According to SOGGA, Ba$_{3}$Nb$_{4}$O$_{12}$ [Im-3m] (remark: doubtful: the k-mesh, or the interpolation on it, may be too coarse) has a density of electronic states g(E) within roughly 0.4 eV on either side of the Fermi level of 0.173 states/eV per atom. According to HSE06 hybrid DFT, a neutral O-site vacancy (site 3 of 8) in Ti$_{3}$SiO$_{8}$ [Pm] (24-atom host supercell) has a calculated E$_{gap}$ (HOMO-LUMO) of 2.442 eV. According to GFN1-xTB (tight binding), In substituting for Ti in titanium diselenide (TiSe$_{2}$) [C2/m] (substitution level 1/12) has a density of electronic states g(E) within roughly 0.4 eV on either side of the Fermi level of 1.170 states/eV per atom. At the r2SCAN meta-GGA level, SrCuMnTe3 [P21/m] shows a smallest interatomic separation of 2.619 Å. According to HSE06 hybrid DFT, Ag substituting for Cu in Ti$_{2}$Ta$_{2}$Ru$_{3}$Cu [R3m] (substitution level 1/4) has an energy of substitution of 1.14 eV. At the rev-vdW-DF2 level, a (010)-oriented surface of Ba$_{2}$LaO$_{3}$ [Immm] (10.6 Å thick film) shows a density of electronic states g(E) within roughly 0.2 eV on either side of the Fermi level of 0.419 states/eV per atom. According to DD-RSH-CAM, MgMo$_{3}$S$_{4}$ [P-1] has a calculated widest band gap in the vicinity of the Fermi level of 1.877 eV and a calculated E$_{gap}$ (HOMO-LUMO) of 1.877 eV. According to DFT (PBEsol), P substituting for O (2-fold site) in KLiSO4 [P63] (1 in 24) has an energy of substitution of 5.91 eV. According to r²SCAN+rVV10, a (101)-oriented surface of Sc$_{5}$Zn$_{4}$Al [P4/mmm] (9.7 Å thick film) has a density of electronic states g(E) within roughly 0.2 eV on either side of the Fermi level of 0.914 states/eV per atom. At the PET-OMAD-S (machine-learned potential) level, a (101)-oriented surface of Y$_{3}$Pd$_{2}$Al [P4/mmm] (9.9 Å thick film) shows a surface energy per unit area of 1.41 J/m². According to r2SCAN meta-GGA, the (010) surface of Ba2SrAg [Pnma] (16.6 Å film) has an average nearest-neighbor distance of 3.354 Å, a height difference between the highest and lowest nuclei in the film of 15.28 Å and a smallest interatomic separation of 3.284 Å. At the r2SCAN meta-GGA level, Zr2TiMoC4 [R3m] shows a lattice parameter a of 3.202 Å and a unit cell dimension c of 31.29 Å. At the r2SCAN meta-GGA level, the (001) surface of In [P4132] (4.0 Å film) shows an E$_{vac}$ − E$_{F}$ of 4.19 eV. In experiments on In (I4/mmm), the work function is 4.1 eV. At the HSE06 hybrid DFT level, a two-dimensional structure of MoVS$_{3}$Se (remark: doubtful) shows an E$_{vac}$ − E$_{F}$ of 6.05 eV. At the DFT-LDA level, Pd substituting for Mo in wolframite-type magnesium molybdate [P2/c] (substitution level 1/4) (remark: doubtful: it includes the strain energy of another functional's geometry) shows an energy of substitution of 9.62 eV. According to r2SCAN meta-GGA, neutral Ba on the Na site in Na$_{3}$Ba$_{3}$AsSb$_{2}$ [P-62m] (27-atom host supercell) has a mean radial shift ⟨Δr⟩ of the defect's first neighbours (negative if inward) of 0.087 Å and a maximum host-atom displacement of 0.141 Å. According to HSE12, a (110)-oriented surface of Rh$_{2}$NiSn [Fm-3m] (8.6 Å thick film) (remark: doubtful) has an E$_{vac}$ − E$_{F}$ of 4.50 eV. According to DFT (PBEsol), NiNbP$_{2}$ [P6$_{3}$/mmc] has a ΔE$_{f}$ of -0.85 eV/atom. According to AM05, a (100)-oriented surface of YFeSi [P4/nmm] (12.0 Å thick film) has a net spin moment of 0.22 Bohr magnetons per atom. According to DFT (PBEsol), Sr$_{3}$MnN$_{3}$ [P6$_{3}$/m] has a density of electronic states g(E) within roughly 0.4 eV on either side of the Fermi level of 0.466 states/eV per atom, a spin polarization P close to the Fermi level of 53.65 % and a maximum atom-resolved spin moment of 0.875 Bohr magnetons. According to SevenNet-0 (machine-learned potential), SbVO4 [P21/c] (remark: not the ground state) has a Voigt–Reuss–Hill shear modulus of 74.98 GPa, a polycrystalline Young's modulus (Hill) of 197.2 GPa, a Poisson's ratio (Hill) of 0.315, a longitudinal wave velocity of the polycrystalline aggregate of 6.991 km s⁻¹, a S-wave velocity of the polycrystalline material of 3.631 km s⁻¹ and an elastic-constant Debye temperature T$_{D}$ of 535.7 K. According to HISS, Sr6Rh2Ag [P-31m] has a density of electronic states g(E) within roughly 0.4 eV on either side of the Fermi level of 0.475 states/eV per atom. At the HLE16 level, ordered CuGa$_{0.5}$Al$_{0.5}$S$_{2}$ [Fmm2] shows a median optical transition energy of 7.080 eV. At the HSE06 hybrid DFT level, a (11-20)-oriented surface of ordered K$_{1.5}$Na$_{1.5}$Bi [P3m1] (8.4 Å thick film) shows a calculated energy gap of 0.30 eV. According to DFT-LDA, a two-dimensional structure of PtSSe [P-3m1] (3 monolayers) (remark: doubtful) has a conduction band minimum below the vacuum level of 4.70 eV. At the DFT (PBEsol) level, KAgCdSe$_{2}$ [P-1] shows a lattice parameter a of 5.662 Å, a b lattice parameter of 7.045 Å and a unit cell dimension c of 7.282 Å. At the BEEF-vdW level, a neutral B-site vacancy in CaRu$_{2}$BGe$_{2}$ [P4/mmm] (24-atom simulation cell, with respect to the elemental phases) (remark: doubtful: it includes the strain energy of another functional's geometry) shows a formation energy E$_{f}$ of -0.81 eV. According to r2SCAN meta-GGA, a (010)-oriented surface of ZrCoGe [Pnma] (7.8 Å thick film) has an E$_{vac}$ − E$_{F}$ of 4.27 eV. At the SOGGA level, a (001)-oriented surface of Ba$_{3}$Pd$_{3}$Cu [C2/m] (14.9 Å thick film) shows a calculated energy gap of 0.00 eV. At the r2SCAN meta-GGA level, neutral Ca on the Pt site (13-fold site) in Ba$_{2}$CaPt$_{7}$B$_{2}$ [C2/m] (36-atom host supercell) shows a maximum host-atom displacement of 0.207 Å. According to vdW-DF-C09, a two-dimensional structure of CaC$_{12}$ [P6/mmm] (layer number N = 1) has an E$_{vac}$ − E$_{F}$ of 3.81 eV. According to rVV10, a two-dimensional structure of CdSn$_{2}$I$_{6}$ [C2/m] (layer number N = 1) has an ionization potential of 5.92 eV.